Compound, Symmetry, Case, Method, Remark, Result
V6TaMo, No. 123, -, rMS-RPBEl, -, D(E) averaged from about 0.2 eV below to about 0.2 eV above EF 1.629 states/eV per atom
Mg2Zn3CdS2Se4, No. 1, -3% biaxial strain in the (100) plane, r²SCAN, -, atomic volume 22.8 Å3/atom
Zr2SnSe3Te3, No. 156, -, GGA-PBEsol, doubtful, D(E) averaged from about 0.2 eV below to about 0.2 eV above EF 0.302 states/eV per atom
RaAl2Br6, R3, -, rVV10, -, atomic volume 36.1 Å3/atom
Mg2TiGa, No. 123, -, AM05, -, atomic volume 17.6 Å3/atom
Hg3PtSn8, No. 221, -, LDA, -, E_form -0.04 eV/atom
Ti3Co2Ir3, No. 189, -1.2% uniaxial strain along [0001], r²SCAN+SOC, -, D(E) averaged from about 0.2 eV below to about 0.2 eV above EF 0.923 states/eV per atom; energy relative to the unstrained structure 1.617 meV per atom; tension-positive uniaxial stress -3.022 GPa
HfRe, Pm-3m, -, vdW-DF3-opt2, -, bulk modulus 217 GPa